Simulation summary

Crystal & Symmetry & Case & Method & Remark & Result \\
\hline
Ge9Si7 & Pm & -1.2% biaxial strain in the (100) plane & GFN1-xTB (tight binding) & - & average volume per atom 22.9 Å³/atom \\
BaSn5 & P6/mmm & - & DFT-r2SCAN & - & average volume per atom 31.9 Å³/atom \\
CsNiAsO4 & Pna21 & - & PBE+U & - & max. atomic spin moment ms 1.800 Bohr magnetons \\
CSi2Sn & Pmm2 & - & PET-OMat-S (machine-learned potential) & - & G_VRH 27.72 GPa; Young's modulus E in the Hill approximation 75.44 GPa; Poisson's ratio (Voigt–Reuss–Hill average) 0.361; empirically estimated Vickers hardness 4.186 GPa; polycrystalline P-wave velocity 5.414 km/s; polycrystalline transverse sound velocity 2.528 km/s \\
O6RuSr2Ti & P4/mmm & -0.75% biaxial strain in the (001) plane & DFT-PBEsol & - & length of lattice vector a 3.855 Å; c lattice constant 7.877 Å; volumetric mass density 5.961 g/cc; average nearest-neighbour interatomic distance 2.090 Å; d_min(O–first shell) 1.927 Å; longest center-to-vertex distance in the O coordination polyhedron 1.997 Å \\
Ta2NbVO10 & Pm & - & TPSS & - & me* 1.72 mₑ \\
Ga2PSb & P3m1 & - & DFT-PBEsol & - & average volume per atom 24.2 Å³/atom \\
Sb2SeTe2 & - & two-dimensional crystal, +0.5% biaxial strain in its plane & DFT-PBE & without LO-TO splitting & highest optical phonon frequency at Γ 176 cm^-1 \\